Computed values

With HSE06, we obtain for a Ti interstitial defect (Ti_{i}) in amorphous HfO2 (remark: this method missed its lab check; a learned potential made the glass; only 2 of 5 sites gave a value) a site-to-site standard deviation of the vertical transition level (+2 → +1) relative to the valence band maximum of 0.09 eV and a site-to-site standard deviation of the vertical transition level (0 → +1) relative to the valence band maximum of 0.55 eV.
With HSE06, we obtain for Au at the Al position (Au_{Al}) in amorphous Al3NO3 (remark: this method missed its lab check in oxides; a learned potential made the glass) a site-to-site standard deviation of the vertical transition level (0 → -1) relative to the valence band maximum of 0.58 eV, a site-to-site standard deviation of the vertical transition level (-1 → 0) relative to the valence band maximum of 0.42 eV, a site-to-site standard deviation of the vertical transition level (-1 → -2) relative to the valence band maximum of 0.65 eV and a site-to-site standard deviation of the vertical transition level (-2 → -1) relative to the valence band maximum of 0.35 eV.